formula & symmetry & system & theory & work function [eV] \\
\hline
La$_4$Cu$_2$O(10-1) surface & C2/m, monoclinic & - & r2SCAN+rVV10 & 2.69 \\
Sc5SiTe5 & C2/m & (001) surface & r2SCAN+rVV10 & 4.56 \\
MnFe$_5$Al$_6$(106) surface & P4/mmm, tetragonal & - & r2SCAN & 4.65 \\
Heusler Ni2HfAl & Fm-3m & (211) surface, no spin & r2SCAN & 3.87 \\
Zr3N2 & R-3c & (11-23) surface & r2SCAN & 3.61 \\
Sc$_2$Rh$_3$Ge$_5$(20-1) surface & C2/c, monoclinic & - & r2SCAN & 4.42 \\
Ac$_3$Zn$_2$Si$_4$(112) surface & C2/m, monoclinic & - & r2SCAN+rVV10 & 3.44 \\
SrRh$_2$Ga$_3$(130) surface & Cmcm, orthorhombic & - & r2SCAN & 3.64 \\
Tm$_2$Mo$_3$Si$_4$(110) surface & P2$_1$/c, monoclinic & - & r2SCAN & 3.04 \\
FeIr$_3$(111) surface & Pm-3m, cubic & - & r2SCAN & 5.22 \\
HfTaAs(210) surface & Pnma, orthorhombic & - & r2SCAN & 4.02 \\
Sc$_4$GaTe(001) surface & Pnma, orthorhombic & - & r2SCAN & 3.31 \\
ScZr$_4$N(310) surface & C2/c, monoclinic & - & r2SCAN & 3.48 \\
CaCu5-type SrCu5 & P6/mmm & (11-20) surface & r2SCAN+rVV10 & 3.72 \\
Th$_3$Au(021) surface & Cmcm, orthorhombic & - & r2SCAN+rVV10 & 3.32 \\
Ca5Au3 & I4/mcm & (102) surface & r2SCAN+rVV10 & 2.98 \\
LuFe4B & P6/mmm & (11-22) surface & r2SCAN & 3.91 \\
La$_2$SiP(111) surface & Cmcm, orthorhombic & - & r2SCAN & 2.98 \\
SrGa3Ge & I4mm & (100) surface & r2SCAN & 3.76 \\
Nb$_3$Rh$_7$(111) surface & Cmmm, orthorhombic & - & r2SCAN & 4.12 \\
Ca$_3$Cu$_4$Si$_4$(015) surface & Immm, orthorhombic & - & r2SCAN & 3.26 \\
Ba$_4$O$_3$(310) surface & Pm-3m, cubic & - & r2SCAN+rVV10 & 2.31 \\
TiRh$_3$(221) surface & Pm-3m, cubic & - & r2SCAN & 4.40 \\
Eu$_2$RhH$_6$(211) surface & Fm-3m, cubic & - & r2SCAN & 2.51 \\
YCo2B2 & I4/mmm & (105) surface, no spin & r2SCAN & 3.30 \\
Fe5IrSi2 & P-4m2 & (112) surface & r2SCAN & 4.80 \\
BaRhP & P213 & (110) surface & r2SCAN & 1.77 \\
Ta$_5$Al$_3$B(10-10) surface & P6$_3$/mcm, hexagonal & - & r2SCAN & 4.62 \\
Y2Al2Ge3 & C2/m & (10-1) surface & r2SCAN & 3.72 \\
LiNb$_2$B$_6$(10-10) surface & P6/mmm, hexagonal & - & r2SCAN+rVV10 & 4.27 \\
MnOs(210) surface & Pm-3m, cubic & - & r2SCAN & 4.36 \\
Ti$_2$CO(100) surface & I4$_1$/amd, tetragonal & - & r2SCAN & 2.74 \\